DFT results

HSE predicts that Y3NS3 (Pnma, orthorhombic) has a calculated band gap of 2.35 eV.

r²SCAN gives L12 triiron aluminide a magnetisation of 1.74 T and a spin polarisation at Fermi level of -47 %. In the lab, Fe3Al (Fm-3m) shows a saturation magnetisation of 1.4 T.

r²SCAN gives Sr4Ca4Mg (I4/mmm, tetragonal) (remark: metallic, and in good metals electrons carry most of the heat) a bulk over shear modulus of 2.87, a longitudinal sound speed of 3.21 km/s, a transverse sound speed of 1.56 km/s, a mean sound speed of 1.76 km/s, a Debye temperature of 146 K and a minimum lattice thermal conductivity of 0.28 W/(m K).

r²SCAN gives Gd2Cu2Cd (P4/mbm, tetragonal) a log moment slope with log volume of 0.13 and a hydrostatic bulk modulus of 70.1 GPa.

r2SCAN+rVV10 predicts that TlYGeCl6 (P312, trigonal) has an electrons per atom (filled shells, Tl 6s) of 2.0, a band centre from the valence band top (filled shells, Tl 6s) of -3.20 eV, an electrons per atom (filled shells, Tl 6p) of 0.7, an electrons per atom (filled shells, Y 4d) of 1.6, an electrons per atom (filled shells, Ge 4s) of 2.0 and a band centre from the valence band top (filled shells, Ge 4s) of -5.50 eV.

r²SCAN predicts that Ti6WRh5 (Cmmm) has a reflectance (450 nm) of 54 %, a reflectance (550 nm) of 58 %, a reflectance (633 nm) of 58 % and a reflectance (650 nm) of 57 %.

r²SCAN predicts that La2TiN3H (Immm) has a mean electron effective mass of 0.32 m_e.

r2SCAN+SOC gives BiZnVO5 (P21/c) a valence spin splitting of 0.00 meV, a valence spin splitting coefficient α of 0.00 eV Å, a conduction spin splitting of 0.00 meV and a conduction spin splitting coefficient α of 0.00 eV Å.

r²SCAN predicts that TlNpO4 (C2/c) has an energy above hull of 40 meV/atom, a cohesive energy of 5.22 eV/atom, a density of 8.22 g/cm³ and a formation energy with spin-orbit coupling of -2.267 eV/atom.

r²SCAN predicts that Y3Zn2Ga4 (C2/m) has an electrons per atom (filled shells, Ga 4p) of 2.6 and a band centre from the Fermi level (filled shells, Ga 4p) of -2.53 eV.

r²SCAN gives Ti2MoSn (P4/mmm, tetragonal) an electrons per atom (filled shells, Sn 5p) of 3.1 and a band centre from the Fermi level (filled shells, Sn 5p) of -3.51 eV.

r²SCAN gives Ca4Mg3In2 (P-3m1) a width of hyperbolic range of 0.00 eV and a mean interband ε2 from 800 to 2500 nm of 36.